First-principles data

1. Cu₆GaAl [No. 225], (111) surface plane: r²SCAN (remark: on the Cu3Al side of (111), nearest to Al and Cu) E_FS(H₂ dissociation, adjacent fragments, r²SCAN) -0.04 eV
2. Tl₃CdCl₅ [No. 140]: r2SCAN+rVV10 formation energy from the elements -1.27 eV per atom